Computed values

1. orthorhombic magnesium tellurite in No. 36: r2SCAN+rVV10 net spin moment 0.00 Bohr magnetons per atom
2. Tl2YOsO7 in Cmmm: r2SCAN meta-GGA net spin moment 0.00 Bohr magnetons per atom
3. AgCo2O4 in Pmmn: r2SCAN+U net spin moment 0.00 Bohr magnetons per atom
4. tetragonal Co4CuC4 in No. 87: r2SCAN meta-GGA net spin moment 0.00 Bohr magnetons per atom
5. Mg3N2 in R-3m: r2SCAN meta-GGA net spin moment 0.00 Bohr magnetons per atom
6. Ni2InAlO5 in C2/m: r2SCAN+U (remark: the magnetic order is undecided) net spin moment 0.11 Bohr magnetons per atom
7. orthorhombic IrSiO4 in No. 51: r2SCAN meta-GGA (remark: the magnetic order is undecided) net spin moment 0.00 Bohr magnetons per atom
8. monoclinic Na4Li8Sn3Te2S10 in No. 5: HSEsol net spin moment 0.00 Bohr magnetons per atom
9. Nb3S4 in P63/m: r2SCAN+rVV10 net spin moment 0.00 Bohr magnetons per atom
10. monoclinic Ba5C2F2 in No. 8: r2SCAN meta-GGA net spin moment 0.13 Bohr magnetons per atom
11. trigonal BPF6 in No. 143: r2SCAN+rVV10 net spin moment 0.00 Bohr magnetons per atom
12. orthorhombic bismuth vanadium tetraoxide in No. 60: r2SCAN meta-GGA net spin moment 0.00 Bohr magnetons per atom
13. monoclinic LaBiSnS5 in No. 11: r2SCAN+rVV10 net spin moment 0.00 Bohr magnetons per atom
14. orthorhombic CuMn2S3 in No. 72: r2SCAN meta-GGA net spin moment 0.00 Bohr magnetons per atom
15. hexagonal Hf2Mn2AlC3 in No. 194: r2SCAN meta-GGA net spin moment 0.00 Bohr magnetons per atom
16. orthorhombic CdBeSe2 in No. 33: HSE06 hybrid DFT net spin moment 0.00 Bohr magnetons per atom
17. tetragonal YFeGeH in No. 129: DFT (PBEsol) net spin moment 0.00 Bohr magnetons per atom
18. cubic Fe2OsAl in No. 216: r2SCAN meta-GGA net spin moment 1.49 Bohr magnetons per atom
19. rhombohedral HgCd2O3 in No. 166: r2SCAN meta-GGA net spin moment 0.00 Bohr magnetons per atom
20. Y2ZrN2S2 in Cmce: r2SCAN+rVV10 net spin moment 0.00 Bohr magnetons per atom
21. tetragonal ZrFe3Co8Al4 in No. 123: r2SCAN meta-GGA net spin moment 1.00 Bohr magnetons per atom
22. hexagonal V2AlAs3 in No. 186: r2SCAN+rVV10 net spin moment 0.00 Bohr magnetons per atom
23. orthorhombic K2CuMn2(SeH)Se3 in No. 39: r2SCAN meta-GGA net spin moment 0.00 Bohr magnetons per atom
24. rhombohedral GaAsO3 in No. 148: r2SCAN+rVV10 net spin moment 0.00 Bohr magnetons per atom